| compound | symmetry | case | functional | cleavage energy [J/m2] |
|---|---|---|---|---|
| rhombohedral CuHFCl | R3m, rhombohedral | ultrathin sheet, N = 3 layers | PBE+D3(BJ) | 0.88 |
| 1T-NbSe2 | P-3m1 | sheet, 2 layers | PBE+D3(BJ) | 0.65 |